Calculated properties

In2Ga2AsSb3 (Pmm2) (-2% biaxial strain in the (100) plane) was studied in SevenNet-0 (machine-learned potential) (remark: without LO-TO splitting), where its highest phonon wavenumber at q = 0 (without LO–TO splitting) equals 198 1/cm.
Within PET-OMat-S (machine-learned potential), PdTe₂ (palladium ditelluride) (No. 58) is found to have a lowest optical-branch frequency at the BZ center (negative for an imaginary mode) of 53.81 1/cm.